Simulation summary

Crystal, Symmetry, Case, Theory, Result, expt.
galena (PbS), -, -, LDA, theoretical E_gap 0.0 eV, "band gap = 0.41 eV (cubic, 298 K)"
NiMoAl10, "P312, No. 149", ε_biax = -0.5% in the (0001) plane, AM05, electronic density of states near the Fermi level (within about 0.4 eV) 0.488 states/eV per atom; strain energy E_s 0.480 meV atom⁻¹; average in-plane stress (tensile positive) -1.099 GPa, -
SnSi2, I-4m2, +1.6% biaxial strain in the (110) plane, PET-MAD-S 1.6 (machine-learned potential), cell volume per atom 25 Å3/atom, -
BiSc3SeTe5, "Cm, No. 8", -, PBE+D3(BJ), average electron effective mass 0.31 m0, -
GaScAl2O6, I-42m, -, HSE, theoretical minimum direct energy gap 3.786 eV, -
Fe2PtNi, "I4/mmm, No. 139", -, PET-OMat-S (machine-learned potential), "C44 186.6 GPa; Hill-averaged Poisson ratio -0.024; longitudinal acoustic velocity (polycrystalline average) 4.460 km/s; speed of sound (shear waves, polycrystal) 3.190 km/s; θ_D from elastic constants 451.6 K", -
Zn2Pb, "Fd-3m, No. 227", -, LDA, formation energy 0.2 eV atom⁻¹, -
KCuI3, "P63/mmc, No. 194", -, GGA-PBE, electronic density of states near the Fermi level (within about 0.2 eV) 0.800 states/eV per atom, -